First-principles data

Ag<sub>2</sub>CoSnS<sub>4</sub> [I-42m, No. 121] (+0.8% equibiaxial strain in (100)) was studied in HSE, where its calculated electronic band gap equals 1.53 eV. RbKCaSnO4 [P2/m] (+3% biaxial strain in the (001) plane) was studied in r²SCAN+rVV10+SOC, where its strain energy equals 16.94 meV atom⁻¹ and its mean in-plane stress σ<sub>∥</sub> (positive = tensile) equals 5.691 GPa.